DFT results

crystal, space group, functional, "ε″ (interband, 3 eV)", "ε″ (interband, 5 eV)"
Ti2VAl, P4/mmm, r2SCAN meta-GGA, 18, 6.7